hybrid DFT (HSE06) predicts that a Pd_{Mg} center in B1 MgO (charge -1, spin 1/2, about D4h symmetry, nucleus: Mg with 6 O at 1.92 to 2.13 Å, 4.3 Å from the atom with the most spin, mean of 2 alike) (remark: the isotropic part lacks core polarization) has an isotropic ²⁵Mg hyperfine coupling a of 0.48 MHz and an axial ²⁵Mg hyperfine coupling b (A∥ = a + 2b) of -0.03 MHz.